[MoO(H2O)5]²⁺ complex in water, distorted coordination octahedron, total spin 0
functional: ωB97M-V/SMD//B3LYP-D4 with no outer waters
Wiberg bond index between molybdenum and the oxo oxygen: 2.06
smallest Mo–O(water) Wiberg bond index (WBI): 0.18
max. WBI(Mo–OH2): 0.37

[MoO2(H2O)4]²⁺ complex in water, distorted coordination octahedron, total spin 0
functional: ωB97M-V/SMD//B3LYP-D4 with no outer waters
Wiberg bond index between molybdenum and the oxo oxygen: 1.94
smallest Mo–O(water) Wiberg bond index (WBI): 0.24
max. WBI(Mo–OH2): 0.40